{"compound": "θ-Al2O3", "space_group": "C2/m", "system": "Si migration by the interstitial mechanism, path: the lowest for long-range travel along one line, charge 0", "method": "DFT-PBEsol", "remark": "not checked against measurements", "E_mig [eV]": 0.26, "activation volume for migration (positive when the barrier increases with pressure) [Å^3]": -1.4, "biaxial strain sensitivity of the activation energy for migration, (001) plane, tension positive [meV/%]": 21, "change in migration barrier per unit tensile strain, uniaxial stress along [100] [meV/%]": -15}
{"compound": "TiB2", "space_group": "P6/mmm", "system": "Rh migration by the vacancy mechanism, on Ti's site, paired with a vacancy of Ti", "method": "optB86b-vdW on r2SCAN geometries", "remark": "not checked against measurements; activation energies built on it missed their lab check", "in-plane migration barrier, (001) plane [eV]": 5.40, "upper bound on the barrier to 3D long-range migration, E_m [eV]": 8.77, "E_saddle,max (solute hops) − E_min (solute–vacancy pair) [eV]": 3.75}
{"compound": "diffusion of the pair of substitutional Cl and a vacancy on Ni sites along the Σ5 (310)[001] symmetric tilt grain boundary in CsCl-type NiAl", "method": "DFT-PBEsol", "remark": "not checked against measurements; a lower path may exist", "barrier height for diffusive migration along [001] [eV]": 1.63, "barrier height for diffusive migration along [13̄0] [eV]": 3.50, "excess migration barrier over bulk for the easiest direction [eV]": -1.16, "migration barrier in the easiest direction minus the bulk's, plus the segregation energy [eV]": -3.28}
{"compound": "rhombohedral perovskite LAO", "system": "interstitial Mn (Mnᵢ) diffusion, path: the lowest for long-range travel along one line, charge 0", "method": "DFT-r2SCAN", "remark": "not checked against measurements", "E_mig [eV]": 2.23}
{"compound": "diffusion of the pair of substitutional Mn and a vacancy on Al sites in bulk θ-CuAl2", "method": "RPBE", "remark": "not checked against measurements", "E_mig [eV]": 0.76}
{"compound": "TiTaN₂", "space_group": "I4₁/amd, No. 141", "system": "vacancy-mediated migration of Si, ordered alloy, substitutional on the N site, paired with a N vacancy", "method": "DFT-r2SCAN", "remark": "not checked against measurements; activation energies built on it missed their lab check", "in-plane migration barrier, (001) plane [eV]": 2.62, "upper bound on the barrier to 3D long-range migration, E_m [eV]": 2.65, "E_saddle,max (solute hops) − E_min (solute–vacancy pair) [eV]": 2.56}
{"compound": "V₂AlC (vanadium aluminum carbide)", "space_group": "P6₃/mmc, No. 194", "system": "interstitial Be (Beᵢ) diffusion", "method": "DFT-r2SCAN", "remark": "not checked against measurements", "in-plane migration barrier, (001) plane [eV]": 1.04, "upper bound on the barrier to 3D long-range migration, E_m [eV]": 3.51, "highest saddle-point energy along the Be diffusion path relative to bulk Be [eV]": 2.95}
{"compound": "diffusion of the pair of substitutional As and a vacancy on Si sites along the (113) twin boundary in C54 TiSi2", "system": "with a the shortest axis and c the longest", "method": "DFT-r2SCAN", "remark": "not checked against measurements", "barrier height for diffusive migration along [11̄0] [eV]": 1.14, "E_a for in-plane migration perpendicular to [11̄0] [eV]": 1.55, "excess migration barrier over bulk for the easiest direction [eV]": 0.44, "migration barrier in the easiest direction minus the bulk's, plus the segregation energy [eV]": -1.33}
{"compound": "lone iridium atom adsorbed on the (210) plane of its own fcc crystal (Ir)", "system": "supercell enlarged to 180 sites, unreconstructed", "method": "RPBE", "remark": "the same calculation in r2SCAN missed its lab check; this ideal face wouldn't be stable in equilibrium", "E_m∥, migration barrier in the [001] direction [eV]": 1.30, "migration energy perpendicular to [001] [eV]": 1.55}
{"compound": "diffusion of the interstitial Cu along the Σ3 (111)[1-10] symmetric tilt grain boundary in rock-salt TiN", "method": "DFT-r2SCAN", "remark": "not checked against measurements", "barrier height for diffusive migration along [11̄0] [eV]": 0.71, "barrier height for diffusive migration along [112̄] [eV]": 0.71, "excess migration barrier over bulk for the easiest direction [eV]": -0.50, "migration barrier in the easiest direction minus the bulk's, plus the segregation energy [eV]": -0.65}
{"compound": "AuAl₂ (purple gold)", "space_group": "Fm3̄m, No. 225", "system": "vacancy-mediated migration of Ni, replacing aluminum, with an aluminum-site vacancy as its partner", "method": "PBEsol on r2SCAN geometries", "remark": "not checked against measurements; an upper bound; activation energies built on it missed their lab check", "activation energy for migration in three dimensions [eV]": 0.95, "E_saddle,max (solute hops) − E_min (solute–vacancy pair) [eV]": 0.95}
{"compound": "OsAl", "space_group": "Pm3̄m, No. 221", "system": "vacancy-mediated migration of Zn, replacing osmium, with an osmium-site vacancy as its partner", "method": "DFT-r2SCAN", "remark": "not checked against measurements; an upper bound; activation energies built on it missed their lab check", "activation energy for migration in three dimensions [eV]": 3.08, "E_saddle,max (solute hops) − E_min (solute–vacancy pair) [eV]": 2.11}
{"compound": "NbAl3", "space_group": "I4/mmm", "system": "Be migration by the vacancy mechanism, on Al's site, paired with a vacancy of Al", "method": "RPBE on r2SCAN geometries", "remark": "not checked against measurements; activation energies built on it missed their lab check", "in-plane migration barrier, (001) plane [eV]": 1.15, "upper bound on the barrier to 3D long-range migration, E_m [eV]": 1.15, "E_saddle,max (solute hops) − E_min (solute–vacancy pair) [eV]": 1.15}
{"compound": "NbB₂ (niobium diboride)", "space_group": "P6/mmm, No. 191", "system": "vacancy-mediated migration of Mo, replacing niobium, with a niobium-site vacancy as its partner", "method": "RPBE on r2SCAN geometries", "remark": "not checked against measurements; activation energies built on it missed their lab check", "in-plane migration barrier, (001) plane [eV]": 5.44, "upper bound on the barrier to 3D long-range migration, E_m [eV]": 7.93, "E_saddle,max (solute hops) − E_min (solute–vacancy pair) [eV]": 4.92}
{"compound": "TiAlN₂", "space_group": "I4₁/amd, No. 141", "system": "interstitial Nb (Nbᵢ) diffusion, alloy with an ordered atomic arrangement", "method": "optB86b-vdW on r2SCAN geometries", "remark": "not checked against measurements; a lower path may be missing", "activation energy for migration in three dimensions [eV]": 3.19, "highest saddle-point energy along the Nb diffusion path relative to bulk Nb [eV]": 11.49}
{"compound": "RuSi (ruthenium monosilicide)", "space_group": "Pm3̄m, No. 221", "system": "interstitial Sb (Sbᵢ) diffusion", "method": "RPBE on r2SCAN geometries", "remark": "not checked against measurements", "activation energy for migration in three dimensions [eV]": 2.33, "highest saddle-point energy along the Sb diffusion path relative to bulk Sb [eV]": 10.74}
{"compound": "MoP (molybdenum phosphide)", "space_group": "P6̄m2, No. 187", "system": "interstitial Pd (Pdᵢ) diffusion", "method": "DFT-r2SCAN", "remark": "not checked against measurements", "energy barrier for migration parallel to [001] [eV]": 1.91, "activation energy for migration in three dimensions [eV]": 1.92, "highest saddle-point energy along the Pd diffusion path relative to bulk Pd [eV]": 7.03}
{"compound": "bixbyite yttria", "system": "interstitial Ti (Tiᵢ) diffusion, path: the lowest for long-range travel, charge +4", "method": "DFT-HSE06", "remark": "depends on the cell's size; not checked against measurements", "E_mig [eV]": 1.97, "activation volume for migration (positive when the barrier increases with pressure) [Å^3]": -1.0, "dE_m/dε for in-plane biaxial strain, (001) plane (ε > 0 in tension, min. over orientations) [meV/%]": -172, "maximum ∂E_m/∂ε_biax over orientations, (001) plane, tensile strain positive [meV/%]": 129, "smallest signed change in migration barrier per unit tensile strain over all orientations, uniaxial stress along [110] [meV/%]": -155, "max. dE_m/dε over orientations (uniaxial stress ∥ [110], tensile ε > 0) [meV/%]": 149}
{"compound": "Ta", "space_group": "P42/mnm", "system": "Ag migration by the interstitial mechanism", "method": "optB86b-vdW on r2SCAN geometries", "remark": "not checked against measurements; a lower path may be missing; activation energies built on it missed their lab check", "energy barrier for migration parallel to [001] [eV]": 0.94, "activation energy for migration in three dimensions [eV]": 1.14}
{"compound": "ScAl", "space_group": "Pm3̄m, No. 221", "system": "vacancy-mediated migration of Ru, from substitutional Ru on the Sc sublattice plus an Sc vacancy, the most stable pair having Ru on an Al site", "method": "PBEsol on r2SCAN geometries", "remark": "not checked against measurements; the whole cell distorts, so it may depend on the cell's size; an upper bound; activation energies built on it missed their lab check", "activation energy for migration in three dimensions [eV]": 1.57, "E_saddle,max (solute hops) − E_min (solute–vacancy pair) [eV]": 1.41}
{"compound": "cubic zinc sulphide", "system": "interstitial Al (Alᵢ) diffusion, path: the lowest for long-range travel, charge +1", "method": "DFT-r2SCAN", "remark": "not checked against measurements", "E_mig [eV]": 0.95}
{"compound": "diffusion of the interstitial N along the (112)[1-10] symmetric tilt grain boundary in C11b MoSi2", "method": "RPBE", "remark": "not checked against measurements", "barrier height for diffusive migration along [11̄0] [eV]": 0.54, "barrier height for diffusive migration along [111̄] [eV]": 0.99, "excess migration barrier over bulk for the easiest direction [eV]": -0.33, "migration barrier in the easiest direction minus the bulk's, plus the segregation energy [eV]": -1.53}
{"compound": "RhSi (rhodium silicide)", "space_group": "Pnma, No. 62", "system": "interstitial Fe (Feᵢ) diffusion, c > a > b", "method": "PBEsol on r2SCAN geometries", "remark": "not checked against measurements", "energy barrier for migration parallel to [010] [eV]": 1.59, "in-plane migration barrier, (100) plane [eV]": 2.09, "activation energy for migration in three dimensions [eV]": 2.31, "highest saddle-point energy along the Fe diffusion path relative to bulk Fe [eV]": 3.78}
{"compound": "ZrB2", "space_group": "P6/mmm", "system": "Ga migration by the vacancy mechanism, on Zr's site, paired with a vacancy of Zr", "method": "DFT-r2SCAN", "remark": "not checked against measurements; activation energies built on it missed their lab check", "in-plane migration barrier, (001) plane [eV]": 4.72, "upper bound on the barrier to 3D long-range migration, E_m [eV]": 8.67, "E_saddle,max (solute hops) − E_min (solute–vacancy pair) [eV]": 4.72}